compound  space group  theory  bulk modulus [GPa]
hexagonal Bi1 Co1 In1 Ni3  P-6m2  PET-OMat-S (machine-learned potential)  130
triclinic C20H16Cl4Cu4P4  P-1  rVV10  14